DFT results

PBEsol predicts that the (110) face of europium hexaboride (EuB₆) in Pm3̄m (11.7 Å film) has an average nearest-neighbor distance of 1.846 Å, a slab thickness d between the centres of the outermost atoms of 10.49 Å and a shortest interatomic distance of 1.633 Å.
PBEsol predicts that a neutral Zn vacancy (site 1 of 2) in MgZn2Te3 in P-4m2 (24-atom cell, from the pure elements) has a formation energy E_f of 2.48 eV.
PBE gives RuCuAl4 in I422 a density of states within about 0.4 eV of the Fermi energy of 0.483 states/eV per atom.
MACE-MPA-0 (machine-learned potential) predicts that AlGa₃PAs₂Sb in Cm has a VRH shear modulus G of 31.27 GPa, a polycrystalline Young's modulus (Hill) of 80.57 GPa, a highest phonon frequency at q = 0 for the cell used in the calculation of 368.8 cm⁻¹ and a ΔE_mix vs. Cm Ga₄PAs₂Sb and Cm Al₄PAs₂Sb of -5.205 meV per atom.